Crystal	Case	Method	Remark	Result
non-crystalline Si3N4 with 4.3 surface NH2 and 4.3 surface NH per square nanometer	reaction [C2H3O2]* + Hf(MeCp)2Me(OMe) → Me* + [C2H3O2]Hf(MeCp)2(OMe) (Hf(MeCp)2Me(OMe) = methoxo(methyl)bis(methylcyclopentadienyl)hafnium) at a full inhibitor layer of acetic acid (bound by AcOH + NH2* → C2H3O2* + NH3; 4.3 per nm²), less one molecule per cell,, 1.16 nm² surface unit cell	ωB97M-V//r2SCAN+rVV10	not checked against measurements; an unconfirmed saddle; its edge-sharing tetrahedra may be unusually reactive; one patch of a glass that a learned potential made; the slab has a lower form	TS energy relative to separated reactants 1.10 eV; activation barrier from the adsorbed state 2.32 eV
a-SiO2 (4.1 OH/nm²)	reaction [C4H9O3P]H* + RuCp2 → [C4H9O3P]Ru(C5H5)* + CpH (RuCp2 = bis(cyclopentadienyl)ruthenium) at a full inhibitor layer of butylphosphonic acid (bound by BuPO3H2 + OH* → PC4H10O3* + H2O; 3.4 per nm²), 1.45 nm² surface unit cell	rev-vdW-DF2//r2SCAN+rVV10	not checked against measurements; one patch of a glass that a learned potential made; the slab has a lower form	TS energy relative to separated reactants 1.99 eV; activation barrier from the adsorbed state 2.72 eV; ΔE_rxn (separated reactants → adsorbed products) 0.79 eV; reaction energy from the separated reactants to the separated products 1.73 eV
W(110) (clean surface)	reaction MoCl5 → MoCl4* + Cl* at a full inhibitor layer of dichlorodimethylsilane (bound by SiMe2Cl2 → SiC2H6* + 2 Cl*; 2.0 per nm²), 1.48 nm² surface unit cell	r2SCAN+rVV10	not checked against measurements; an unconfirmed saddle; the inhibitors move aside, over an unknown barrier	TS energy relative to separated reactants -3.47 eV; shift of the transition-state energy by the inhibitor, inhibited less uninhibited surface, each at its best site 3.29 eV
Ru(0001) (clean surface)	reaction RuCp2 → C10H9Ru* + H* (by C-H scission; RuCp2 = bis(cyclopentadienyl)ruthenium) at a full inhibitor layer of butylphosphonic acid (bound by BuPO3H2 → PC4H10O3* + ½ H2; 5.7 per nm²), 1.57 nm² surface unit cell	optB88-vdW//r2SCAN+rVV10	not checked against measurements; a structure isn't fully relaxed; an inhibitor lifts off the surface, over an unknown barrier; from a constrained structure, not a true saddle; includes a rearrangement of the surface; the inhibitors move aside, over an unknown barrier; the reference layer relaxed to a lower form	TS energy relative to separated reactants 4.46 eV; activation barrier from the adsorbed state 5.18 eV; shift of the transition-state energy by the inhibitor, inhibited less uninhibited surface, each at its best site 6.02 eV